Simulation summary

Calculations on the Mo-Rh-Pt compound Mo3Rh6Pt (P2_1/m) with r2SCAN meta-GGA yield a plasma energy ħω_p of 3.00 eV, an RMS Fermi velocity of 2.41 ×10⁵ m/s, an electrical resistivity times electron MFP of 15.0 ×10⁻¹⁶ Ω m², a minimum plasma frequency of 2.40 eV, a max. plasma freq. of 3.52 eV and a ρλ product along the best axis of 11.1 ×10⁻¹⁶ Ω m².
With r2SCAN meta-GGA, we obtain for the Hf-Zn-Ga compound Hf2ZnGa (P4/mmm) a plasma energy ħω_p of 3.97 eV, an RMS Fermi velocity of 4.07 ×10⁵ m/s, an electrical resistivity times electron MFP of 13.6 ×10⁻¹⁶ Ω m², a minimum plasma frequency of 3.04 eV, a max. plasma freq. of 4.36 eV and a ρλ product along the best axis of 11.5 ×10⁻¹⁶ Ω m².
Calculations on the Y-Au-Ga compound YAuGa3 (I-4m2) with r2SCAN meta-GGA yield a plasma energy ħω_p of 4.50 eV, an RMS Fermi velocity of 9.10 ×10⁵ m/s, an electrical resistivity times electron MFP of 23.1 ×10⁻¹⁶ Ω m², a minimum plasma frequency of 3.29 eV, a max. plasma freq. of 5.00 eV and a ρλ product along the best axis of 20.0 ×10⁻¹⁶ Ω m².
Calculations on ScOsB2 (Pnma) with r2SCAN meta-GGA yield a plasma energy ħω_p of 2.03 eV, an RMS Fermi velocity of 2.36 ×10⁵ m/s, an electrical resistivity times electron MFP of 30.6 ×10⁻¹⁶ Ω m², a minimum plasma frequency of 1.92 eV, a max. plasma freq. of 2.18 eV and a ρλ product along the best axis of 27.1 ×10⁻¹⁶ Ω m².
With r2SCAN meta-GGA, we obtain for the Ba-Ca-Mg compound BaCa6Mg2 (C2/m) a plasma energy ħω_p of 2.85 eV, an RMS Fermi velocity of 3.57 ×10⁵ m/s, an electrical resistivity times electron MFP of 23.6 ×10⁻¹⁶ Ω m², a minimum plasma frequency of 2.71 eV, a max. plasma freq. of 2.99 eV and a ρλ product along the best axis of 21.9 ×10⁻¹⁶ Ω m².
Calculations on Ca3Zn2Ge3 (Cmcm) with r2SCAN meta-GGA yield a plasma energy ħω_p of 1.22 eV, an RMS Fermi velocity of 3.92 ×10⁵ m/s, an electrical resistivity times electron MFP of 151 ×10⁻¹⁶ Ω m², a minimum plasma frequency of 0.84 eV, a max. plasma freq. of 1.62 eV and a ρλ product along the best axis of 103 ×10⁻¹⁶ Ω m².
With r2SCAN meta-GGA, we obtain for the La-Co compound La8Co3 (R-3) a plasma energy ħω_p of 1.77 eV, an RMS Fermi velocity of 2.04 ×10⁵ m/s, an electrical resistivity times electron MFP of 34.7 ×10⁻¹⁶ Ω m², a minimum plasma frequency of 1.71 eV, a max. plasma freq. of 1.89 eV and a ρλ product along the best axis of 32.0 ×10⁻¹⁶ Ω m².
Calculations on NdNi2As2 (P4/nmm) with r2SCAN meta-GGA yield a plasma energy ħω_p of 3.91 eV, an RMS Fermi velocity of 5.42 ×10⁵ m/s, an electrical resistivity times electron MFP of 18.4 ×10⁻¹⁶ Ω m², a minimum plasma frequency of 3.09 eV, a max. plasma freq. of 4.26 eV and a ρλ product along the best axis of 15.1 ×10⁻¹⁶ Ω m².
With r2SCAN meta-GGA, we obtain for Sc2MgCo2 (Immm) a plasma energy ħω_p of 2.28 eV, an RMS Fermi velocity of 2.73 ×10⁵ m/s, an electrical resistivity times electron MFP of 28.6 ×10⁻¹⁶ Ω m², a minimum plasma frequency of 1.84 eV, a max. plasma freq. of 2.58 eV and a ρλ product along the best axis of 24.1 ×10⁻¹⁶ Ω m².
Calculations on the Co-Rh-Pt compound Co5RhPt2 (I4mm) with r2SCAN meta-GGA yield a plasma energy ħω_p of 5.23 eV, an RMS Fermi velocity of 5.05 ×10⁵ m/s, an electrical resistivity times electron MFP of 12.3 ×10⁻¹⁶ Ω m², a minimum plasma frequency of 5.05 eV, a max. plasma freq. of 5.58 eV and a ρλ product along the best axis of 11.2 ×10⁻¹⁶ Ω m².
With r2SCAN meta-GGA, we obtain for the Ti-Nb-Zn compound Ti5NbZn2 (I4/mmm) a plasma energy ħω_p of 3.33 eV, an RMS Fermi velocity of 2.56 ×10⁵ m/s, an electrical resistivity times electron MFP of 12.3 ×10⁻¹⁶ Ω m², a minimum plasma frequency of 2.34 eV, a max. plasma freq. of 3.73 eV and a ρλ product along the best axis of 9.96 ×10⁻¹⁶ Ω m².
Calculations on HfZr4C5 (hafnium zirconium carbide) (I4/mmm) with r2SCAN meta-GGA yield a plasma energy ħω_p of 3.06 eV, an RMS Fermi velocity of 6.05 ×10⁵ m/s, an electrical resistivity times electron MFP of 34.3 ×10⁻¹⁶ Ω m², a minimum plasma frequency of 3.02 eV, a max. plasma freq. of 3.14 eV and a ρλ product along the best axis of 31.2 ×10⁻¹⁶ Ω m².